Formula & Case & Theory & Remark & Result \\
\hline
a-SiO2 with OH coverage of 4.1 nm⁻² & C atom (in a molecule with no bond to the surface; bonded to 3 H and C; 2.9 Å above the adsorbate-free surface's top heavy atom) of intact adsorbed (3-aminopropyl)triethoxysilane, adsorbed at a surface density of 0.69 × 10¹⁴ per cm² & r2SCAN on r2SCAN+rVV10 geometries & one small patch, and a learned potential made the glass; the surface is metastable, as it has a lower form & ground-state Bader charge of C 0.10 e; Q_Bader of C (final state, incl. core-hole charge) -1.09 e; change in adsorbate Bader electron population from the ground state to the core-hole state (overestimates electron transfer) 0.04 \\
pristine ruthenium (0001) substrate & C atom (in CO; bonded to O, and to 3 Ru of the surface) of reacted tricarbonyl(1,3-cyclohexadiene)ruthenium (split into C8H8O2Ru (on Ru) and CO (on Ru)), adsorbed at a surface density of 0.99 × 10¹⁴ per cm² & r2SCAN on r2SCAN+rVV10 geometries & other products may be lower & ground-state Bader charge of C 0.63 e; Q_Bader of C (final state, incl. core-hole charge) -0.05 e; change in adsorbate Bader electron population from the ground state to the core-hole state (overestimates electron transfer) 1.16 \\
clean TiN(100) slab & C atom (bonded to O, and to Ti of the surface) of intact adsorbed CO, adsorbed at a surface density of 0.86 × 10¹⁴ per cm² & r2SCAN on r2SCAN+rVV10 geometries & - & ground-state Bader charge of C 0.86 e; Q_Bader of C (final state, incl. core-hole charge) 0.16 e; change in adsorbate Bader electron population from the ground state to the core-hole state (overestimates electron transfer) 1.18 \\
bare amorphous InGaZnO4 & C atom (bonded to 3 H and C) of intact adsorbed EtSH, coverage 0.86 per nm² & r2SCAN on r2SCAN+rVV10 geometries & one small patch, and a learned potential made the glass; at best metastable, as a reacted form is lower & ground-state Bader charge of C 0.04 e; Q_Bader of C (final state, incl. core-hole charge) -1.09 e; change in adsorbate Bader electron population from the ground state to the core-hole state (overestimates electron transfer) 0.12 \\
p(2×2) asymmetric-dimer reconstruction of clean Si(100) & C atom (bonded to 3 H and C; one of 2 alike) of intact adsorbed iPrOH, adsorbed at a surface density of 0.85 × 10¹⁴ per cm² & r2SCAN on r2SCAN+rVV10 geometries & - & ground-state Bader charge of C -0.03 e; Q_Bader of C (final state, incl. core-hole charge) -1.11 e; change in adsorbate Bader electron population from the ground state to the core-hole state (overestimates electron transfer) 0.15; full span of initial-state C 1s XPS shifts within the set of like atoms (highest − lowest) 0.11 eV \\
beta-Si3N4 (0001) (clean surface) & C atom (bonded to 3 H, and to Si of the surface) of intact adsorbed InMe3, adsorbed at a surface density of 0.67 × 10¹⁴ per cm² & r2SCAN on r2SCAN+rVV10 geometries & the surface is metastable, as it has a lower form; partly dissociated, with a bond stretched by over 18%; at best metastable, as a reacted form is lower & ground-state Bader charge of C -0.74 e; Q_Bader of C (final state, incl. core-hole charge) -1.43 e; change in adsorbate Bader electron population from the ground state to the core-hole state (overestimates electron transfer) 0.23 \\
hydroxylated monoclinic HfO2 (-111) facet with 2.3 terminal OH and 2.3 μ-OH groups per nm² & C atom (in C5H7O2; bonded to H and 2 C) of reacted acetylacetone (enol) (split into C5H7O2 (on Hf) and H (on O)), adsorbed at a surface density of 0.76 × 10¹⁴ per cm² & r2SCAN on r2SCAN+rVV10 geometries & other products may be lower & ground-state Bader charge of C 0.05 e; Q_Bader of C (final state, incl. core-hole charge) -1.22 e; change in adsorbate Bader electron population from the ground state to the core-hole state (overestimates electron transfer) 0.15 \\
clean RuAl(110) slab & C atom (in C2H6Si; bonded to 3 H and Si; one of 2 alike) of reacted SiMe2Cl2 (split into C2H6Si (on Ru) and 2 × Cl (on Al and Ru)), adsorbed at a surface density of 1.00 × 10¹⁴ per cm² & r2SCAN on r2SCAN+rVV10 geometries & other products may be lower & ground-state Bader charge of C -0.68 e; Q_Bader of C (final state, incl. core-hole charge) -1.38 e; change in adsorbate Bader electron population from the ground state to the core-hole state (overestimates electron transfer) 0.68 \\